1. magnesium protactinium nitride (Mg₃PaN₄) (space group P2/c): DFT-r2SCAN crystallographic density Dx 6.28 g cm⁻³, energy above the convex hull of competing phases 115 meV atom⁻¹, atomisation energy per atom 4.98 eV atom⁻¹, DOS at the Fermi level 0.29 per eV per atom
2. naldrettite (Pd₂Sb), (131) slab: DFT-r2SCAN surface energy 0.92 J/m2
3. rhodium mercury boride (Rh₂Hg₂B) (space group Cmcm): DFT-r2SCAN net magnetization 0.00 μB/atom
4. niobium telluride (NbTe₅) (space group P2₁/m): r2SCAN+D4 (remark: the magnetic order is undecided) max. atomic moment 0.36 Bohr magnetons, saturation magnetization 0.01 T, Fermi-level spin polarization magnitude 1 %, energy of the lowest non-ferromagnetic order relative to the ferromagnetic state -4 meV per magnetic atom